Calculations on a Ga atom (neighbours O at 1.87, 1.90, 1.91, 1.92 and 2.30 Å; nearest metal Zn at 2.75 Å) in gallium zinc oxide (amorphous, 1 Ga per 5 Zn) (defect-free, quenched sample 7) with HSE06 ΔSCF on r2SCAN geometries (remark: not checked against measurements; a learned potential made the glass) yield an EB(Ga 2p) − ⟨EB(Ga 2p, defect-free film)⟩ of 0.18 eV. With PBEsol ΔSCF on HSE06 geometries, we obtain for a Ga atom (bonded to 2 O at 1.81 to 1.85 Å, 1 N at 2.20 Å and 1 Si at 2.48 Å; 1.3 Å from the defect's centre; 1.4 Å into the amorphous SiO2 from the interface at the N face (000-1) of GaN) at an O vacancy (charge 0; 1.7 Å into the amorphous SiO2 from the interface at the N face (000-1) of GaN) in a stack of SiO2 on polar-face GaN (remark: atoms' shifts narrowly missed their lab check; one small model of the interface) a defect-induced shift in the Ga 2p binding energy of the same atom of -0.04 eV, a ΔEB^initial(Ga 2p) vs. the same atom without the defect of 0.41 eV and a final-state contribution to the Ga 2p core-level shift relative to the same atom without the defect of -0.45 eV. Calculations on a Ga atom (bonded to 3 O at 1.83 to 1.94 Å and 1 In at 2.64 Å; 2.3 Å from the defect's centre; 6.8 Å into the amorphous InGaZnO4 from the other interface) at an O vacancy with added 2 H (charge +2; 5.1 Å into the amorphous InGaZnO4 from the interface) in a stack of amorphous HfO2/amorphous InGaZnO4 heterostructure with HSE06 ΔSCF (remark: atoms' shifts narrowly missed their lab check; one small model of the interface; includes a wider rearrangement of the stack; the passivant doesn't stay bonded at the defect) yield a defect-induced shift in the Ga 2p binding energy of the same atom of 0.27 eV. Calculations on a Ga atom (neighbours O at 1.90, 1.91, 1.93, 1.94 and 2.04 Å; nearest metal Zn at 3.06 Å) in amorphous mixed oxide of indium, gallium and zinc in the atomic proportions 2:1:2 (defect-free, quenched sample 7) with r2SCAN ΔSCF (remark: not checked against measurements; a learned potential made the glass) yield an EB(Ga 2p) − ⟨EB(Ga 2p, defect-free film)⟩ of -0.39 eV. Calculations on a Ga atom (bonded to 3 N at 1.93 to 1.94 Å; 2.0 Å from the defect's centre; 1.0 Å into the GaN from the interface at the Ga face (0001) of GaN) at an N vacancy (charge +1; 1.6 Å into the GaN from the interface at the Ga face (0001) of GaN) in a stack of Al0.25Ga0.75N/GaN(0001) with the Al0.25Ga0.75N coherently strained to the substrate with PBEsol ΔSCF on HSE06 geometries (remark: atoms' shifts narrowly missed their lab check; one small model of the interface; the alloy is an ordered stand-in) yield a Ga 2p binding energy shift referenced to the average in the interior of defect-free GaN of 0.56 eV, an initial-state Ga 2p CLS vs. the mean line of the defect-free GaN interior of 0.96 eV and a final-state shift ΔE_fin(Ga 2p) relative to the defect-free GaN interior mean of -0.40 eV. Calculations on a Ga atom (with a share of the trapped electrons; neighbours O at 1.88, 1.94, 1.96 and 2.03 Å; nearest metal Ga at 2.57 Å; 4.29 Å from the defect) at interstitial H (charge -1; as a hydroxyl; nearest metals Ga at 2.4 Å, In at 2.4 Å, Ga at 2.5 Å, Zn at 2.6 Å and Ga at 2.7 Å) in amorphous mixed oxide of indium, gallium and zinc in the atomic proportions 1:4:1 with r2SCAN ΔSCF (remark: not checked against measurements; a learned potential made the glass; metals trap two of the electrons, and in HSE06 such forms are almost never as stable as charge +1; without the cell's charged background, about 0.2 eV higher per unit of positive charge) yield an EB(Ga 2p) − ⟨EB(Ga 2p, defect-free film)⟩ of 0.06 eV. With HSE06 ΔSCF on r2SCAN geometries, we obtain for a Ga atom (neighbours O at 1.80, 1.86, 1.86 and 1.98 Å; nearest metal Ga at 2.99 Å; 2.76 Å from the defect) at an O vacancy (charge +2; the missing O was bonded to 2 Ga and 1 Zn; nearest metals Zn at 1.9 Å, Ga at 2.5 Å, Ga at 2.8 Å, Ga at 2.8 Å and Ga at 3.2 Å) in gallium zinc oxide (amorphous, 2 Ga per 1 Zn) (remark: not checked against measurements; a learned potential made the glass; without the cell's charged background, about 0.2 eV higher per unit of positive charge) an EB(Ga 2p) − ⟨EB(Ga 2p, defect-free film)⟩ of 0.39 eV. With HSE06 ΔSCF, we obtain for a Ga atom (bonded to 4 O at 1.81 to 1.97 Å; 2.7 Å from the defect's centre; 3.0 Å into the amorphous InGaZnO4 from the interface) at an O vacancy with added Cl (charge +1; 2.5 Å into the amorphous InGaZnO4 from the interface) in a stack of amorphous SiO2/amorphous InGaZnO4 heterostructure (remark: atoms' shifts narrowly missed their lab check; one small model of the interface; includes a wider rearrangement of the stack) a defect-induced shift in the Ga 2p binding energy of the same atom of 0.53 eV.